With r2SCAN+D4, we obtain for a S(N) center (site 3 of 5) in rhombohedral In3Ga2N5 (space group R3m) (doped with 20% sulfur) (remark: doubtful) a total spin magnetic moment of the cell of 0.292 Bohr magnetons and a maximum atom-resolved spin moment of 0.072 Bohr magnetons. With DFT-PBEsol, we obtain for triclinic CuAgAl2S3Te (space group P1) a longitudinal wave speed cL in a polycrystal of 4.879 km s⁻¹, a transverse elastic wave velocity in the polycrystal of 2.404 km s⁻¹ and a ΘD (elastic) of 289.9 K. Calculations on a S(Pt)^0 center in monoclinic PtSTe (space group P2_1/m) (supercell size: 24 atoms) with DFT-PBEsol yield a mean outward NN displacement Δr around the defect of 0.125 Å and a largest displacement of a host atom of 0.357 Å. Calculations on tetragonal Sc3Ru2Ga (space group P4/mmm) with DFT-r2SCAN yield a density of states within about 0.4 eV of the Fermi energy of 0.452 states/eV per atom, an arithmetic mean of the Voigt and Reuss shear moduli of 61.46 GPa, a VRH-averaged elastic modulus E of 158.3 GPa, a single-crystal elastic constant C11 of 223.6 GPa, a single-crystal elastic constant C12 of 72.39 GPa and a single-crystal elastic constant C13 of 87.24 GPa. Calculations on tetragonal ZrIrGa5 (space group P4/mmm) with DFT (LDA) yield a density of states within about 0.4 eV of the Fermi energy of 0.367 states/eV per atom. With BLYP, we obtain for a Ge(Nb) center in monoclinic indium orthoniobate (space group P2/c) (1-in-4 replacement) (remark: doubtful: it includes the strain energy of another functional's geometry) an energy of substitution of 7.38 eV. Calculations on a Si(Ge)^0 center in orthorhombic GeSi7 (space group Pmma) (supercell size: 32 atoms) with GLLB-SC yield a calculated max. energy gap near EF of 0.972 eV and a calculated energy gap between occupied and unoccupied states of 0.972 eV. With DFT-r2SCAN, we obtain for a (110)-cut slab of TiTaMnIr (about 9 Å thick, with palladium in place of the outermost iridium) a work function φ of 4.52 eV. Calculations on hexagonal ScPd6Sn2 (space group P-62m) with SevenNet-0 (machine-learned potential) yield a lowest optical phonon frequency at Γ (imaginary shown as negative) of 17.18 1/cm. Calculations on a sheet of HfZrNbS6 with DFT-PBEsol yield a work function φ of 5.50 eV. Calculations on a Va(Ge)^0 center (next to 8 Ni) in trigonal CoNi6Ge4 (space group P3m1) (supercell size: 33 atoms) with HISS yield a density of states within about 0.4 eV of the Fermi energy of 0.346 states/eV per atom. With BEEF-vdW, we obtain for a (001)-oriented surface of YAP (yttrium monoaluminate) (film thickness 5.2 Å) an ionisation energy of 5.88 eV. With DFT-PBEsol, we obtain for the (100) surface of IrAl3 (space group P42/mnm) (16.3 Å film) a density of states within about 0.2 eV of the Fermi energy of 0.400 states/eV per atom. Calculations on triclinic CdHgZn2Se4 (space group P1) with DFT-r2SCAN yield a calculated max. energy gap near EF of 0.712 eV and a calculated energy gap between occupied and unoccupied states of 0.712 eV. Calculations on tetragonal LaScP (space group I4/mmm) with DFT-HSE06 yield a bulk modulus K of 78 GPa. Calculations on orthorhombic Cu8GaGe2 (space group Immm) with DFT-r2SCAN yield a V/N of 12.9 Å^3/atom. Calculations on a Si(B) center (next to 4 N) in orthorhombic B5N3P2 (space group Imm2) (1-in-35 replacement) with TM (remark: doubtful: it includes the strain energy of another functional's geometry) yield an energy of substitution of 1.38 eV. With SG4, we obtain for a (110)-oriented surface of orthorhombic SrNi4P2 (space group Cmmm) (film thickness 14.9 Å) a work function φ of 4.37 eV. With DFT (LDA), we obtain for cubic Ca3PBr3 (space group Pm-3m) a V/N of 26.8 Å^3/atom. With DFT-PBEsol, we obtain for a (0001)-oriented surface of trigonal Co2AlGe2 (space group P-3m1) (film thickness 14.1 Å) an E_surf of 1.24 J/m^2. Calculations on a (100)-oriented surface of tetragonal sodium aluminum iodide (space group I-4) (film thickness 7.1 Å) with DFT (LDA) yield a conduction band minimum below the vacuum level of 2.76 eV. With DFT (LDA), we obtain for a Va(Pb)^0 center in tetragonal Cs2AgPbCl6 (space group I4/m) (supercell size: 40 atoms) (remark: doubtful: the average over energy may be far from the value at the Fermi level itself, and can even change the other way) a density of states within about 0.4 eV of the Fermi energy of 0.185 states/eV per atom. Calculations on a Sb(Si) center in chalcopyrite magnesium silicon arsenide (space group I-42d) (1-in-16 replacement) with DFT-r2SCAN yield an energy of substitution of 1.68 eV. With SOGGA, we obtain for a (0001) film of Mg2Sc3Pd4 (about 9 Å thick (on the ordered crystal's own axes), with Y for the outermost Sc) a density of states within about 0.2 eV of the Fermi energy of 0.707 states/eV per atom. Calculations on a Sb(Ga) center in wurtzite gallium monoarsenide (1-in-18 replacement) with DFT-PBEsol (remark: doubtful) yield an energy of substitution of 2.07 eV. With DFT (LDA), we obtain for Ca2MnGaO5 (space group Cm) a density of states within about 0.4 eV of the Fermi energy of 0.080 states/eV per atom, a spin polarization near EF of 95.08 % and a maximum atom-resolved spin moment of 3.781 Bohr magnetons. With DFT-HSE06, we obtain for a Va(Rh)^0 center in tetragonal SrPdRhGe2 (space group P4/nmm) (30-site supercell, all Δμ = 0 relative to the elemental phases) (remark: doubtful: it includes the strain energy of another functional's geometry) an energy of formation of 2.58 eV. Calculations on a N(C)^0 center in rhombohedral Ti4CrCN4 (space group R-3m) (40-site supercell, all Δμ = 0 relative to the elemental phases) with DFT-PBEsol yield an energy of formation of -1.97 eV. Calculations on the (11-20) surface of CrTi2MoN4 (space group P3m1) (7.0 Å film) with DFT (LDA) (remark: doubtful: it includes the strain energy of another functional's geometry) yield an E_surf of 2.80 J/m^2. With optB88-vdW, we obtain for triclinic NiBiAsO5 (space group P-1) a calculated max. energy gap near EF of 1.054 eV and a calculated energy gap between occupied and unoccupied states of 1.054 eV. Calculations on a neutral Sc vacancy in LaScPd6 (space group P4/mmm) (32-atom cell) with DFT-r2SCAN yield a mean outward NN displacement Δr around the defect of -0.025 Å and a largest displacement of a host atom of 0.083 Å. Calculations on a Se(N) center in cubic copper(I) tetracyanoborate (space group P-43m) (1-in-16 replacement) with rMS-RPBEl yield a calculated max. energy gap near EF of 1.481 eV and a calculated energy gap between occupied and unoccupied states of 0.000 eV.